Relaxed structures from a DFT study of C on O's site next to C on O's site in Al2O3 (R-3c)

They can include metastable forms, forms that only their symmetry keeps from distorting, and reference structures, such as a clean host or a free molecule. Many lattices were held, and may come from another functional. Learned potentials proposed many of the starting structures, and made any amorphous part.

A supercell with the defect (76 Al, 2 C and 112 O atoms, charge +1, net moment 1 μB), relaxed in HSE06:
190
Lattice="4.7596 10.9917 -4.3321 7.1393 -9.6178 -4.3321 -11.8989 -1.374 -4.3321" pbc="T T T"
Al 0.01 0.005 -11.103
Al 0.02 -2.757 -10.615
Al -2.362 1.403 -10.617
Al 2.389 1.375 -10.594
O 1.66 -2.866 -9.753
O -0.676 -1.266 -9.799
O -3.295 0.027 -9.769
O 1.482 -0.003 -9.754
O -0.702 1.277 -9.794
O -3.102 2.885 -9.782
O -0.921 4.118 -9.753
O -3.113 5.389 -9.755
O -3.116 -5.354 -9.736
O -0.93 -4.105 -9.746
O -3.115 -2.788 -9.676
O 4.036 -1.269 -9.732
O 6.217 -0.005 -9.738
O 4.033 1.257 -9.743
O 1.656 2.849 -9.748
Al -2.275 -1.288 -8.98
Al -4.772 -5.485 -8.897
Al 0 -5.492 -8.915
Al 2.396 -1.387 -8.906
Al 7.136 -1.377 -8.887
Al 0.002 2.749 -8.92
Al 4.766 2.745 -8.912
Al -4.757 2.811 -8.934
Al -2.406 6.86 -8.886
Al 0.07 0.013 -8.461
Al -4.8 0.129 -8.503
Al -4.758 -8.233 -8.426
Al -2.397 -4.12 -8.424
Al 2.397 -4.132 -8.437
Al 4.76 0 -8.415
Al 9.517 0.005 -8.429
Al -2.378 4.13 -8.434
Al 2.376 4.089 -8.418
Al -4.762 8.243 -8.429
O -1.562 -0.103 -7.709
O -4.037 1.616 -7.687
O -3.833 -9.614 -7.598
O -1.658 -8.352 -7.58
O -6.41 -8.344 -7.603
O 0.727 -6.761 -7.588
O -4.028 -6.746 -7.581
O -6.215 -5.486 -7.582
O -1.459 -5.487 -7.579
O 3.31 -5.509 -7.596
O -4.037 -4.206 -7.551
O 0.744 -4.247 -7.595
O 5.491 -4.231 -7.576
O -6.423 -2.634 -7.561
O -1.649 -2.641 -7.576
O 3.121 -2.644 -7.581
O 7.875 -2.621 -7.553
O 0.945 -1.385 -7.592
O 5.689 -1.362 -7.564
O 10.435 -1.368 -7.584
O -6.421 -0.095 -7.585
O 3.114 -0.114 -7.572
O 7.873 -0.103 -7.576
O 0.74 1.486 -7.581
O 5.492 1.488 -7.586
O 10.25 1.492 -7.599
O -1.449 2.747 -7.606
O 3.305 2.737 -7.578
O -6.234 2.763 -7.585
O 8.067 2.758 -7.605
O -4.03 4.049 -7.593
O 0.728 3.995 -7.575
O 5.486 4.011 -7.595
O -6.418 5.612 -7.585
O -1.655 5.593 -7.566
O 3.108 5.581 -7.57
O -3.846 6.871 -7.579
O -6.408 8.133 -7.605
O -4.031 9.728 -7.583
O 0.919 6.832 -7.529
O -1.666 8.097 -7.529
C -3.933 -0.966 -7.023
Al -2.361 1.343 -6.874
Al 2.382 -6.881 -6.759
Al 0.096 -2.778 -6.753
Al 7.146 1.39 -6.775
Al -7.142 -6.859 -6.75
Al -2.377 -6.87 -6.735
Al 4.772 -2.743 -6.736
Al 9.528 -2.741 -6.739
Al -7.151 1.385 -6.74
Al 2.383 1.37 -6.732
Al -4.761 5.5 -6.747
Al -0.009 5.464 -6.715
Al 4.761 5.49 -6.737
Al -2.394 9.604 -6.723
Al -4.847 -2.809 -6.626
Al 0 -5.511 -6.261
Al 4.763 -5.485 -6.259
Al 2.404 -1.367 -6.255
Al -4.759 2.745 -6.279
Al -0.011 2.726 -6.268
Al -9.528 2.762 -6.253
Al 4.748 2.753 -6.268
Al 7.139 6.879 -6.268
Al 2.377 -9.63 -6.241
Al -4.754 -5.519 -6.247
Al -7.186 -1.382 -6.238
Al 7.146 -1.35 -6.233
Al -2.375 6.86 -6.241
Al 2.366 6.859 -6.223
Al -2.233 -1.723 -6.148
C -3.526 -0.175 -6.046
O 6.405 2.676 -5.454
O 4.03 -9.73 -5.428
O 1.658 -8.134 -5.431
O 6.404 -8.134 -5.437
O -0.919 -6.878 -5.417
O 3.839 -6.874 -5.443
O -3.106 -5.64 -5.401
O 1.655 -5.609 -5.428
O 6.412 -5.601 -5.412
O -5.504 -4.062 -5.377
O -0.728 -4.011 -5.418
O 4.038 -4.005 -5.417
O -8.094 -2.766 -5.411
O 1.477 -2.756 -5.423
O 6.222 -2.731 -5.403
O -10.254 -1.481 -5.422
O -0.674 -1.511 -5.397
O 4.042 -1.477 -5.406
O -7.885 0.119 -5.413
O 1.646 0.106 -5.413
O 6.429 0.141 -5.387
O -0.99 1.315 -5.441
O -10.447 1.382 -5.415
O -5.701 1.364 -5.422
O 3.837 1.376 -5.411
O -7.881 2.645 -5.412
O -3.111 2.588 -5.42
O 1.634 2.623 -5.408
O -5.486 4.228 -5.424
O -0.733 4.208 -5.414
O 4.024 4.233 -5.415
O -3.3 5.487 -5.413
O 1.453 5.482 -5.389
O 6.206 5.515 -5.429
O -0.729 6.743 -5.385
O 4.021 6.756 -5.411
O 1.645 8.356 -5.405
O 6.395 8.353 -5.429
O 3.828 9.623 -5.433
O -3.305 -2.875 -5.323
O -5.639 -1.595 -5.282
Al 4.759 -8.239 -4.59
Al 2.391 -4.13 -4.58
Al -9.529 0.001 -4.573
Al 0 0.004 -4.57
Al 4.766 0.011 -4.557
Al -2.38 4.123 -4.585
Al 2.375 4.11 -4.566
Al 4.755 8.246 -4.587
Al -2.366 -4.206 -4.511
Al -4.886 -0.069 -4.526
Al 2.378 -6.863 -4.107
Al 0.012 -2.768 -4.07
Al 4.755 -2.74 -4.09
Al -7.163 1.386 -4.093
Al 2.375 1.372 -4.089
Al -2.364 1.452 -4.065
Al 0.005 5.501 -4.071
Al 4.745 5.499 -4.088
Al -4.78 -2.806 -4.016
O 3.109 -5.38 -3.266
O 0.922 -4.131 -3.255
O 3.1 -2.858 -3.256
O -1.516 -0.011 -3.319
O -4.025 1.227 -3.301
O 0.705 1.259 -3.26
O -1.648 -2.877 -3.239
O -4.049 -1.286 -3.243
O 0.713 -1.259 -3.248
O -6.242 0.006 -3.225
O 3.292 0.001 -3.243
O -1.635 2.88 -3.249
O 3.096 2.861 -3.248
O 0.92 4.127 -3.235
O 3.101 5.387 -3.24
Al -2.389 -1.384 -2.41
Al 2.367 -1.379 -2.406
Al 0.009 2.755 -2.397
Al 0.002 0 -1.924
